At the rev-vdW-DF2 level, Al(iPr-amd)Cl2 adsorbed on Al/Co-terminated CoAl(110) (iPr-amd: N,N'-diisopropylacetamidinate) (remark: this method missed its lab check on binding energies; the program warned about an electronic state) shows a harmonic free energy of adsorption at 10 Pa (200 °C) of -0.05 eV and a harmonic free energy of adsorption at 10 Pa (300 °C) of 0.28 eV.
According to transition-state theory on RPBE//r2SCAN+rVV10, the etch step *GaF2 + HF(g) → *GaF2-F + H (on 1 As), where F is shared with Ga (HF splitting its H-F bond; once the site has reacted with 2 HF) on pristine GaAs(110) (simulation box with 1.35 nm² in-plane area) (remark: not checked against measurements; a barrierless path may exist; the molecule first splits at other atoms) has a log10 of the rate constant of crossing the barrier in s⁻¹ (from an intermediate, 25 °C) of 2.5, a log10 of the rate constant of crossing the barrier in s⁻¹ (from an intermediate, 250 °C) of 6.7 and a log10 of the rate constant of crossing the barrier in s⁻¹ (from an intermediate, 600 °C) of 8.9.
At the r2SCAN+rVV10 with HSE06 band edges level, the Cl_i defect in ordered Mg0.5Zn0.5Se (P-4m2) (ordered phase of the alloy) (remark: a lower state may be missing; a further charge may be stable) shows a lowest stable charge of -1 e.
At the r2SCAN on r2SCAN+rVV10 geometries level, the reaction Si-N + H2S → Si-SH + H-N of one molecule with one Si-N bond in Si2N2O in the amorphous state (single representative site, d(Si–N) = 1.75 Å, attacked Si coordination: 1 O + 3 N, leaving N coordination: 3 Si, ∠Si–N–Si = 87° and 134° to the breaking bond) (remark: the same calculation in r2SCAN+rVV10 missed its lab check on reaction energies; a learned potential made the glass; the attacked bond doesn't fully break) shows a reaction energy (from the free gas and the empty glass, negative if favourable) of 3.10 eV.
At the r2SCAN on HSE06 geometries level, the (B_Ga + Ca_Ga) complex in wurtzite gallium mononitride (P63mc) (charge 0, spin 1/2, about Cs symmetry, nucleus: Ga with 4 N at 1.88 to 1.96 Å, 1.96 Å from the atom with the most spin, mean of 2 alike) (remark: the isotropic part lacks core polarization; in a test radical the isotropic part was over 25% off the all-electron value) shows an isotropic ⁶⁹Ga hyperfine coupling a of -101 MHz and an axial ⁶⁹Ga hyperfine coupling b (A∥ = a + 2b) of -1.02 MHz.
According to RPBE on rescaled rev-vdW-DF2 geometries, Ti in place of one Ni atom 4.3 Å below the Al-terminated NiAl(100) surface (remark: the same calculation in rev-vdW-DF2 missed its lab check on pure metals; the clean slab may be magnetic) has a substitution energy (Ti taken from solid Ti, Ni returned to ferromagnetic solid Ni) of 1.81 eV.
According to harmonic transition-state theory on optB88-vdW//rev-vdW-DF2, the decomposition of adsorbed Al(Me-amd)I2 into adsorbed Al(Me-amd)I and one iodine adatom on the Al/Ir-terminated (110) surface of IrAl (Me-amd: N,N'-dimethylacetamidinate) (remark: the same calculation in rev-vdW-DF2 missed its lab check on barriers; the barrier may be too low, as DFT didn't follow the whole path) has a log10 of the backward rate constant in s⁻¹ (300 °C, per site at unit coverages) of 4.3 and a log10 of the reaction probability per collision from the gas (300 °C) of 0.0.
At the ωB97X-D3(BJ) level, the transition state of the gas-phase abstraction Sc(acac)3 + CH3 → Sc(CH3C(O)CHC(CH2)O)(acac)2 + CH4 (doublet path; acac: acetylacetonate) shows a magnitude of the imaginary frequency of 1677 cm-1, a total Hirshfeld charge on the first reactant's atoms of -0.01 e and a net spin population on the first reactant's atoms of 0.46.
At the LAK on r2SCAN geometries level, InAlP2 (P-4m2) with a substitutional Mg concentration of 3.4×10²⁰/cm³ (3.12% of In lattice sites) (periodically doped ordered alloy, neutral impurities, r2SCAN cell parameters from before doping, excluding SOC) (remark: not checked against measurements) shows a dopant scattering potential for holes (rms matrix element times cell volume, between states 0.48 Å⁻¹ apart and 0.17 eV from the band edge) of 92 eV Å³.
According to r2SCAN-D4//ωB97X-D3(BJ), the reaction of SiH2I2 with PH3 to form PH2SiHI2 and H2 in the gas phase (remark: the same calculation in ωB97M-V missed its lab check on activation energies) has an activation enthalpy at 298 K (from separated reactants, singlet path) of 193.4 kJ/mol.
According to r2SCAN on HSE06 geometries, the Ni_Al defect in 2H-aluminium nitride (charge +1, spin 1, about C3v symmetry, nucleus: N with 4 Al at 1.89 to 1.90 Å, 4.76 Å from the atom with the most spin, mean of 3 alike) (remark: may be spin-contaminated) has a quadrupole coupling eQVzz/h of ¹⁴N of 0.40 MHz and a net spin on the atom (in its Voronoi cell) of -0.015 electrons.
According to rev-vdW-DF2, Ir(cyclo[C(CH2CH2)CHCHCHCH]) adsorbed on Ir(100) (remark: an adsorbate's ring lies on the surface, and has nearly left its metal) has a shortest bond from adsorbate Ir to surface Ir of 2.43 Å, a shortest bond from adsorbate C to surface Ir of 2.15 Å, a Ir-C bond length within the adsorbate of 2.05 Å and a longest C-C bond length within the adsorbate of 1.54 Å.
At the r2SCAN with semicore states level, an O atom (bonded to 2 In, 1 Ga and 1 Zn at 1.93 to 2.21 Å) in a-In–Ga–Zn–O with cation ratio In:Ga:Zn = 3:2:1 (no defects, quench #5) (remark: such values missed their lab check; a learned potential made the glass) shows a quadrupole coupling C_Q of ¹⁷O of 2.79 MHz.
According to optB88-vdW on rev-vdW-DF2 geometries, an ordered monolayer of the alcohol C12H26O (R-OH → RO* + H*, R = dodecyl, H* on a surface anion) on pristine (110) surface of rutile GeO2 (remark: not checked against measurements; sensitive to the slab's thickness; a small difference, which magnifies errors; at one density or more, protons moved, so the layer isn't quite the equation's product) has a reaction energy per added molecule (on going from 2.80 to 3.74 per nm², negative if favourable) of -2.7 eV and a reaction energy per added molecule (on going from 3.74 to 4.20 per nm², negative if favourable) of -1.3 eV.
According to LDA, a SnSe2-supported ZrSSe layer (S-Zr-Se upward) in AbC BaC registry (stacking order: bottom → top, anions: uppercase, in-plane lattices: strained to match) (remark: not checked against measurements) has a valence band maximum relative to the vacuum above of -6.074 eV and a conduction band minimum relative to the vacuum above of -5.506 eV.
According to a mean-field microkinetic model on optB88-vdW//rev-vdW-DF2 (worse than guessing on published processes), MoCl4/SiH3N(CH3)2 thermal ALD of MoSi2 on Mo/Si-terminated tetragonal MoSi2(110) (doses: 10 Pa for 2 s then 100 Pa for 10 s, with 5 s purges) (remark: this model missed its lab check; saturation is unsure, as dense layers rebuild the surface; self-limited growth, with solid C favoured; not yet steady) has a net Mo growth per cycle (200 °C) of 0.27 atoms/nm² and a net Si growth per cycle (200 °C) of 0.54 atoms/nm².
According to PBEsol, volume diffusion of rhenium in molybdenum (remark: the same calculation in r2SCAN missed its lab check) has a migration barrier of the pair of substitutional Re and a vacancy on Mo sites of 1.49 eV.
At the HSE06-D3(BJ)//r2SCAN+rVV10 level, the reaction O-W(NtBu)2(NMe2)* + OH → O-W(NtBu)2(OH)* + NMe2 (ligand's substitution by a radical; following O-H* + W(NtBu)2(NMe2)2 → O-W(NtBu)2(NMe2)* + HNMe2; the grafted W is bonded to one O of the surface) on SiO2(101) surface (α-cristobalite) bearing 4.9 OH/nm² as single silanols (slab model with a 1.63 nm² lateral cell) (remark: not checked against measurements; depends on whether the radical takes a hydrogen bond; the surface has already gained unpaired spins) shows an activation barrier (from the adsorbed state) of 0.41 eV and an overall barrier (largest rise from any state to a later one, desorption included) of 0.73 eV.
According to transition-state theory on rev-vdW-DF2//r2SCAN+rVV10, the reaction O-H* + O-Ti(OtBu)3* → (O)2Ti(OtBu)2* + tBuOH (later ligand exchange; following O-H* + Ti(OtBu)4 → O-Ti(OtBu)3* + tBuOH; the grafted Ti is bonded to one O and one OH of the surface) on hydroxylated anatase TiO2(001) with 4.7 terminal OH/nm² (slab model with a 1.28 nm² lateral cell) (remark: r2SCAN+rVV10 missed its lab check on barriers; the products lie above the transition state) has a log10 of the rate constant of crossing the barrier in s⁻¹ (100 °C) of 11.1, a log10 of the rate constant of crossing the barrier in s⁻¹ (200 °C) of 11.4, a log10 of the rate constant of crossing the barrier in s⁻¹ (300 °C) of 11.7 and a log10 of the rate constant of crossing the barrier in s⁻¹ (400 °C) of 11.9.
According to RPBE on rescaled r2SCAN geometries, a free-standing 0.59 nm thick (001) film of TaAs (I41md) (4 atomic layers, unlike faces with the top one Ta-terminated, with 8.4 O atoms/nm² adsorbed in an ordered layer on the top face, 300 K, current along the less conductive in-plane <100> axis) (remark: not checked against measurements) has a ballistic conductance per width of 2.80 G₀/nm, a ballistic conductance per cross-sectional area of 0.366 ×10¹⁵ S/m², a ratio to the bulk's ballistic conductance per area of 9.05, a ratio to the bulk's conductivity (at the same constant relaxation time) of 7.93 and a ratio to the clean film's ballistic conductance (along the same crystal direction) of 0.596.
At the HSE06 level, the (Ge_Zr + Ta_Zr) complex in monoclinic zirconium(IV) oxide (charge 0, spin 1/2, about C1 symmetry, nucleus: Zr with 7 O at 2.05 to 2.28 Å, 3.65 Å from the atom with the most spin) (remark: hardly checked against measurements for such a metal; this charge is never the stable one; the isotropic part is numerically unsure by about 3 MHz; the isotropic part lacks core polarization) shows an isotropic ⁹¹Zr hyperfine coupling a of -6.71 MHz.
According to HSE06 ΔSCF on r2SCAN+rVV10 geometries, a C atom (in C5H3F6O2; bonded to H and 2 C) of reacted hexafluoroacetylacetone (enol) (turned into C5H3F6O2 (with H from the slab, on Si)) on hydrogen-passivated Si(110) surface with one H per outermost Si atom (adsorbed at a surface density of 0.80 × 10¹⁴ per cm²) (remark: not checked against measurements; other products may be lower) has a core-level C 1s binding-energy shift (relative to C bonded to H and 2 C in gaseous Hhfac) of -2.15 eV.
At the CCSD(T)//ωB97X-D3(BJ) level, the gas-phase insertion reaction of SiHCl with Sn(CH3)4 giving Sn(SiHClCH3)(CH3)3 shows a reaction enthalpy at 298 K of -225.8 kJ/mol.
According to RPBE ΔSCF on r2SCAN+rVV10 geometries, a surface Ta atom (bonded to 5 N, and to F of the adsorbate; 0.7 Å below the adsorbate-free surface's top heavy atom) beside intact adsorbed CHF3 on clean, distorted cubic TaN(100) surface (adsorbed at a surface density of 0.65 × 10¹⁴ per cm²) (remark: its lab check passed, but had no case like this; the thin slab distorts; the surface is metastable, as it has a lower form; the slab is probably too thin, so it may be 0.4 eV off; its calibration, in a metal, may not carry over) has a core-level Ta 4f7/2 binding energy (from the Fermi level, calibrated to one measured line) of 23.79 eV.